Computed values

| Formula | Symmetry | Functional | Result |
|---|---|---|---|
| Li2FeAlO4 | #7 | r2SCAN+U | ΔE to next VB (same spin) 0.02 eV |
| Ni5SnSb | #123 | DFT-r2SCAN | second-order elastic constant C11 199 GPa; second-order elastic constant C12 131 GPa; second-order elastic constant C13 145 GPa; second-order elastic constant C33 219 GPa; second-order elastic constant C44 72.0 GPa; second-order elastic constant C66 79.0 GPa |
| Sc3Ag2Al | P4/mmm | DFT-r2SCAN | optical absorption per unit volume of a small spherical particle in water between 400 and 700 nm 23 μm²/μm³; optical absorption per unit volume of a small spherical particle in water between 700 and 1350 nm 6.7 μm²/μm³ |
| AgMgI3 | #162 | r2SCAN+rVV10 | V/N 33.6 Å³/atom |
| FeTc3O12 | #161 | DFT-r2SCAN | magnetic moment 0.00 μ_B/atom |
| Sc4MgZn5 | #123 | DFT-r2SCAN | unscreened free-electron (Drude) plasma energy 3.77 eV; minimum unscreened plasma energy over polarizations 3.16 eV; position of the lowest plasmon resonance 13.16 eV; plasmonic FOM (−Re ε/Im ε) at 633 nm 0.16; αs (opaque sample) 43 %; T_vis of a 10 nm film 27 % |
| K3UPu2S6 | #12 | r2SCAN+rVV10 | mean Bader basin volume V_Bader of K 20.9 Å3; mean Bader basin volume V_Bader of U 21.2 Å3; mean Bader basin volume V_Bader of Pu 21.1 Å3; mean Bader basin volume V_Bader of S 32.6 Å3 |
| Y2ScIn3Te6 | C2/m | r2SCAN+rVV10 | Y 4d projected DOS at the Fermi level (states/eV per Y atom) 0.12; Sc 3d projected DOS at the Fermi level (states/eV per Sc atom) 0.20; In 5s projected DOS at the Fermi level (states/eV per In atom) 0.004; In 5p projected DOS at the Fermi level (states/eV per In atom) 0.004; Te 5s projected DOS at the Fermi level (states/eV per Te atom) 0.001; Te 5p projected DOS at the Fermi level (states/eV per Te atom) 0.008 |
| Ca2Au2Bi | #127 | r2SCAN+rVV10 | E_form -0.80 eV/atom |
| Sn3Te | P4/mmm | r2SCAN+rVV10 | mean Bader basin volume V_Bader of Sn 27.8 Å3; mean Bader basin volume V_Bader of Te 34.5 Å3 |
| Sr4BiI5 | #12 | r2SCAN+rVV10 | closest Sr–Bi contact distance 3.27 Å; closest Sr–I contact distance 3.28 Å |
| Sr2AuAl6Si4 | R-3m | DFT-r2SCAN | worst-axis resistivity scaling figure of merit ρ0 × λ 105 ×10⁻¹⁶ Ω m² |
| BaLaMn2Se5 | #123 | r2SCAN + SOC | magnetic anisotropy constant K -0.31 MJ/m³; magneto-crystalline anisotropy energy E_MCA -0.23 meV per magnetic atom |
| Ag2AsTeS4 | #1 | r2SCAN+rVV10 | average partial charge on silver by Bader partitioning 0.45 e; average partial charge on arsenic by Bader partitioning 0.83 e; average partial charge on tellurium by Bader partitioning 0.77 e; average partial charge on sulfur by Bader partitioning -0.63 e |
| Ni2Fe3Ti(PO4)6 | #146 | r2SCAN+U | V/N 11.9 Å³/atom |
| Sr2BrCl3 | #38 | r2SCAN+rVV10 | n-type DOS effective mass 0.44 m0; 300 K effective density of conduction-band states NC 7.4e+18 cm^-3; gap to the next-higher conduction band 0.41 eV; mh* 2.9 m0; DOS effective mass m*_DOS (holes) 2.5 m0; valence band effective density of states Nv at room temperature 9.9e+19 cm^-3 |